Calculated properties

Y3Rh2AgIn3 (space group P31m, trigonal), neutral antisite rhodium on the yttrium sublattice, 27-atom supercell; r2SCAN meta-GGA; DOS within ~0.4 eV of E_F: 0.544 states/eV per atom